At the DFT-r2SCAN level, interstitial O near the interface of orthorhombic HfO2(100) on amorphous SiO2 (0.5 Å into the amorphous SiO2 from interface 1, bonded to 1 Hf + 1 O at charge +1, bonded to 1 Hf + 1 Si at charge -2) (remark: one site in one model; a metastable level in HSE06; the same calculation in HSE06 missed its lab check) shows a defect charge transition energy (+1/0) above the valence band edge of orthorhombic HfO2 of 1.26 eV, a defect charge transition energy (0/-1) above the valence band edge of orthorhombic HfO2 of 1.46 eV and a defect charge transition energy (-1/-2) above the valence band edge of orthorhombic HfO2 of 0.81 eV. According to DFT-r2SCAN, an O vacancy near the o-HfO2(100)/a-Al2O3 interface (0.1 Å into the orthorhombic HfO2 from interface 2, at a site bonded to 1 Al + 2 Hf) (remark: one site in one model; the same calculation in HSE06 missed its lab check) has a defect charge transition energy (+2/0) above the valence band edge of orthorhombic HfO2 of 3.46 eV.